DFT results

[optB86b-vdW on r2SCAN geometries] TiSi in Pnma, Cu diffusion by exchange with a vacancy, on the Si site, paired with a V_Si, axes b < c < a (remark: not checked against measurements): solute–vacancy binding enthalpy at 0 K (positive when the pair is bound) = -0.03 eV
[optB86b-vdW on r2SCAN geometries] ZrB2 in P6/mmm, Rh migration by the vacancy mechanism, on Zr's site, paired with a vacancy of Zr (remark: not checked against measurements; may not be converged with the cell's size): solute–vacancy binding enthalpy at 0 K (positive when the pair is bound) = 0.49 eV
[optB86b-vdW on r2SCAN geometries] RhSi in Pnma, Ir migration by the vacancy mechanism, on Rh's site, paired with a vacancy of Rh, axes b < a < c (remark: not checked against measurements): solute–vacancy binding enthalpy at 0 K (positive when the pair is bound) = 0.14 eV
[RPBE on r2SCAN geometries] Pd2Si in P-62m, Sn migration by the vacancy mechanism, on Pd's site, paired with a vacancy of Pd (remark: not checked against measurements; the host rearranges differently round the pair and the lone vacancy): solute–vacancy binding enthalpy at 0 K (positive when the pair is bound) = 0.30 eV
[PBEsol on r2SCAN geometries] Ti5Si3 in P63/mcm, vanadium diffusion by exchange with a vacancy, occupying the Ti lattice site, associated with a missing Ti atom (remark: not checked against measurements): solute–vacancy binding enthalpy at 0 K (positive when the pair is bound) = 0.02 eV
[PBEsol on r2SCAN geometries] IrAl in Pm-3m, Sb diffusion by exchange with a vacancy, occupying the Al lattice site, associated with a missing Al atom (remark: not checked against measurements; may not be converged with the cell's size): solute–vacancy binding enthalpy at 0 K (positive when the pair is bound) = 0.69 eV
[r2SCAN] NbB2 in P6/mmm, Na diffusion by exchange with a vacancy, occupying the Nb lattice site, associated with a missing Nb atom (remark: not checked against measurements; the ideal crystal is unstable in this method): solute–vacancy binding enthalpy at 0 K (positive when the pair is bound) = 0.03 eV
[r2SCAN] Mo3Al in Pm-3n, Bi diffusion by exchange with a vacancy, occupying the Mo lattice site, associated with a missing Mo atom (remark: not checked against measurements): solute–vacancy binding enthalpy at 0 K (positive when the pair is bound) = 2.34 eV
[r2SCAN] NbN in P-6m2, Ge diffusion by exchange with a vacancy, occupying the Nb lattice site, associated with a missing Nb atom (remark: not checked against measurements): solute–vacancy binding enthalpy at 0 K (positive when the pair is bound) = 0.35 eV
[r2SCAN] Ru2Al3 in I4/mmm, Si migration by the vacancy mechanism, on Al's site, paired with a vacancy of Al (remark: not checked against measurements): solute–vacancy binding enthalpy at 0 K (positive when the pair is bound) = 0.16 eV
[r2SCAN] NbSi2 in P6222, Sn diffusion by exchange with a vacancy, occupying the Si lattice site, associated with a missing Si atom (remark: not checked against measurements): solute–vacancy binding enthalpy at 0 K (positive when the pair is bound) = 0.41 eV
[PBEsol on r2SCAN geometries] IrO2 in P42/mnm, Sn diffusion by exchange with a vacancy, occupying the Ir lattice site, associated with a missing Ir atom (remark: not checked against measurements; a structure wasn't relaxed in its final electronic state): solute–vacancy binding enthalpy at 0 K (positive when the pair is bound) = 0.03 eV
[optB86b-vdW on r2SCAN geometries] NbC in Fm-3m, Ca diffusion by exchange with a vacancy, occupying the Nb lattice site, associated with a missing Nb atom (remark: not checked against measurements): solute–vacancy binding enthalpy at 0 K (positive when the pair is bound) = -0.08 eV
[PBEsol on r2SCAN geometries] NbAl3 in I4/mmm, Ca diffusion by exchange with a vacancy, occupying the Al lattice site, associated with a missing Al atom (remark: not checked against measurements): solute–vacancy binding enthalpy at 0 K (positive when the pair is bound) = 0.05 eV
[r2SCAN] V2N in P-31m, Mn diffusion by exchange with a vacancy, occupying the V lattice site, associated with a missing V atom (remark: not checked against measurements): solute–vacancy binding enthalpy at 0 K (positive when the pair is bound) = 0.21 eV
[r2SCAN] Ni3Si in Pm-3m, Mn diffusion by exchange with a vacancy, occupying the Ni lattice site, associated with a missing Ni atom (remark: not checked against measurements): solute–vacancy binding enthalpy at 0 K (positive when the pair is bound) = 0.08 eV
[optB86b-vdW on r2SCAN geometries] Ti3SiC2 in P63/mmc, Cd diffusion by exchange with a vacancy, occupying the Si lattice site, associated with a missing Si atom (remark: not checked against measurements): solute–vacancy binding enthalpy at 0 K (positive when the pair is bound) = -0.03 eV
[r2SCAN] PtAl2 in Fm-3m, Mn diffusion by exchange with a vacancy, occupying the Al lattice site, associated with a missing Al atom (remark: not checked against measurements): solute–vacancy binding enthalpy at 0 K (positive when the pair is bound) = 0.00 eV
[r2SCAN] ZrSi2 in Cmcm, Be diffusion by exchange with a vacancy, Si-site substitution with a V_Si partner, c < a < b setting (remark: not checked against measurements): solute–vacancy binding enthalpy at 0 K (positive when the pair is bound) = -0.27 eV
[RPBE on r2SCAN geometries] VN in P-6m2, Rh migration by the vacancy mechanism, on N's site, paired with a vacancy of N (remark: not checked against measurements; may not be converged with the cell's size; the host rearranges differently round the pair and the lone vacancy): solute–vacancy binding enthalpy at 0 K (positive when the pair is bound) = 1.24 eV
[optB86b-vdW on r2SCAN geometries] Ti2AlN in P63/mmc, Hf migration by the vacancy mechanism, on Al's site, paired with a vacancy of Al (remark: not checked against measurements): solute–vacancy binding enthalpy at 0 K (positive when the pair is bound) = 0.02 eV
[PBEsol on r2SCAN geometries] Ta2AlC in P63/mmc, In diffusion by exchange with a vacancy, occupying the Al lattice site, associated with a missing Al atom (remark: not checked against measurements): solute–vacancy binding enthalpy at 0 K (positive when the pair is bound) = 0.12 eV
[PBEsol on r2SCAN geometries] OsAl in Pm-3m, Y diffusion by exchange with a vacancy, occupying the Os lattice site, associated with a missing Os atom (remark: not checked against measurements): solute–vacancy binding enthalpy at 0 K (positive when the pair is bound) = 0.17 eV